CsLi3Ba4As3 (P-6m2)
functional: r²SCAN+rVV10
formation energy per atom: -0.9 eV/atom

BaSrSb₂O₆ (R3)
functional: r2SCAN
formation energy per atom: -2.2 eV/atom

Ti₃TaC₄ (Pm-3m)
functional: r2SCAN
formation energy per atom: -1.0 eV/atom

KHf₃TaSb₂S₁₂ (P2)
functional: r2SCAN
formation energy per atom: -1.3 eV/atom

MnU4N8 (I4/mmm)
functional: r2SCAN
formation energy per atom: -1.5 eV/atom

VWC2 (P63/mmc)
functional: r2SCAN
formation energy per atom: -0.3 eV/atom

RbLiBa2Th4CO3F12 (Cmmm)
functional: r²SCAN+rVV10
formation energy per atom: -3.9 eV/atom

KScZrTaN₄ (R3m)
functional: r2SCAN
formation energy per atom: -1.5 eV/atom

Li₂CuN (P-3m1)
functional: r2SCAN
formation energy per atom: -0.3 eV/atom

Hf7Ta9N24 (R-3)
functional: r2SCAN
formation energy per atom: -1.5 eV/atom

CdIn₄As₄Te (C2/m)
functional: r²SCAN+rVV10
formation energy per atom: -0.3 eV/atom

Cd₂PoSe (I-42d)
functional: HSE06
formation energy per atom: -0.6 eV/atom

Cs3K2Ti8O18 (Pm)
functional: r2SCAN
formation energy per atom: -3.0 eV/atom

RbTaNb₂O₈ (P2/c)
functional: r2SCAN
formation energy per atom: -2.9 eV/atom

NaLiSc₂Te₄ (P-3m1)
functional: r²SCAN+rVV10
formation energy per atom: -1.4 eV/atom

Sc₆B₈NF (R3m)
functional: r2SCAN
formation energy per atom: -1.3 eV/atom

LaSmGaAlO₆ (Pc)
functional: r2SCAN
formation energy per atom: -3.3 eV/atom

LuAl₄ (Imma)
functional: r2SCAN
formation energy per atom: -0.3 eV/atom

Hg₂NiF₆ (P-3)
functional: r²SCAN+U+rVV10
formation energy per atom: -1.8 eV/atom

LiCa₂CeSeS₃ (Cmcm)
functional: r2SCAN
formation energy per atom: -2.2 eV/atom

Sr₅Si₂BrF (I4/mcm)
functional: r2SCAN
formation energy per atom: -1.3 eV/atom

FeAl (P4/mmm)
functional: r2SCAN
formation energy per atom: -0.3 eV/atom
experiment: FeAl (B2, Pm-3m): formation enthalpy -12.2 kcal/mol

Pd₈InB (P3m1)
functional: r2SCAN
formation energy per atom: -0.3 eV/atom

Ac2GaAlO6 (P4/mmm)
functional: r2SCAN
formation energy per atom: -3.3 eV/atom